Calculated properties

HISS predicts that Cu3InSe4 (I-42m) has a calculated band gap of 0.00 eV.
r²SCAN gives Ba2CuO2ClBr (Fmm2) a lattice constant a of 5.809 Å, a lattice constant b of 5.811 Å, a lattice constant c of 17.50 Å, a density of 5.461 g/cm³, a mean distance to the nearest neighbour of 2.563 Å and a mean distance from Cl to its 5 nearest neighbours of 3.106 Å.
vdW-DF2 predicts that the neutral Pb vacancy (site 3 of 3) in ordered PbSe0.25Te0.75 (Pmmm) (32-atom supercell) (remark: doubtful: the moment doesn't fit the electron count, so bands are partly filled on this k-mesh) has a net spin moment of the cell of 0.992 μB and a largest spin moment on one atom of 0.111 μB.
MACE-MPA-0+D3(BJ) (machine-learned potential) gives a substitutional Te impurity at the S site (site 1 of 3) in Cd2Zn4S3Se3 (P3m1) (substituted fraction x = 1/12) a substitution energy of 0.81 eV.